Within HSE06, a Ba-for-Sr substitution (site 1 of 3) in Au₃Sr₇ [P6₃mc] (Ba doping level: 7.14%) is found to have a D(E) averaged from about 0.4 eV below to about 0.4 eV above E_F of 0.676 states/eV per atom.
Within HSE06, neutral Ni on the Ag site in AgNiS₄ [P2/c] (24 atoms per supercell) is found to have a D(E) averaged from about 0.4 eV below to about 0.4 eV above E_F of 0.306 states/eV per atom.
Within OFR2, Ag substituting for Ti in Ti2MoSb [P4/mmm] (1 in 16) is found to have a D(E) averaged from about 0.4 eV below to about 0.4 eV above E_F of 0.687 states/eV per atom.
Within PBEsol, a Ta-for-Zr substitution in Ge₂WZr₂ [P4/mbm] (on 1 of 12 sublattice sites) is found to have a D(E) averaged from about 0.4 eV below to about 0.4 eV above E_F of 0.375 states/eV per atom.